First-principles data

DFT-PBE predicts that CdF4Sr (No. 166) has a formation energy per atom of -3.17 eV/atom.